Computed values

| compound | case | method | remark | reaction energy per H of filling the vacancy from H2 gas (negative if favourable) (charge 0 when empty and +1 when filled, Fermi level at the conduction band minimum) [eV] | reaction energy per H of filling the vacancy from H2 gas (negative if favourable) (charge +2 when empty and +1 when filled, Fermi level at the conduction band minimum) [eV] |
|---|---|---|---|---|---|
| one H substituting for O in amorphous In-Sn-Zn oxide (In:Sn:Zn = 1:1:1) | site mean | HSE06 (relaxed in HSE06) | a learned potential made the glass; not checked against measurements | -0.38 | -0.26 |